Within RPBE//rev-vdW-DF2, CHCH2OH(a) → CCH2OH(a) + H(a) on the Ru(0001) facet is found to have a barrier height from the adsorbed reactant to the transition state of 0.11 eV. Within rev-vdW-DF2, the elementary step SiHCH2CHCH2* → CH2CHCH2* + SiH* on NiSi(111) with mixed Ni/Si termination (remark: this method missed its lab check; the surface itself rearranges) is found to have a barrier height from the adsorbed reactant to the transition state of 0.89 eV. cyclo[CH(O)CHCHCHCH]_ads → Cp_ads + O_ads on the (211) facet of Rh was studied in r2SCAN+rVV10//rev-vdW-DF2 (remark: the same calculation in rev-vdW-DF2 missed its lab check; the slab's lower magnetic state isn't used), where its barrier height from the adsorbed reactant to the transition state equals 0.51 eV. Within optB88-vdW//rev-vdW-DF2, the reaction SiCl2I* → SiCl2* + I* on Si-terminated hexagonal MoSi2(10-11) (remark: the same calculation in rev-vdW-DF2 missed its lab check; the surface itself rearranges) is found to have a barrier height from the adsorbed reactant to the transition state of 0.12 eV.